r2SCAN run on orthorhombic Rh6Ca2SrP6 in No. 71 finished: 4d-projected electron count per Rh site in the occupied bands = 8.3, normalized first moment of the occupied Rh 4d projected density of states about E_F = -3.75 eV, 3p-projected electron count per P site in the occupied bands = 3.7, normalized first moment of the occupied P 3p projected density of states about E_F = -4.94 eV
r2SCAN run on monoclinic GaZn4Ag in No. 12 finished: 4p-projected electron count per Ga site in the occupied bands = 3.4, normalized first moment of the occupied Ga 4p projected density of states about E_F = -3.89 eV
r2SCAN+rVV10 run on orthorhombic BiAu2Rb4P in No. 38 finished: 6p-projected electron count per Bi site in the occupied bands = 4.4, occupied Bi 6p band centre relative to the VBM = -1.35 eV, 3p-projected electron count per P site in the occupied bands = 4.4, occupied P 3p band centre relative to the VBM = -1.81 eV
r2SCAN run on tetragonal GaYBa in No. 129 finished: 4p-projected electron count per Ga site in the occupied bands = 3.2, normalized first moment of the occupied Ga 4p projected density of states about E_F = -1.12 eV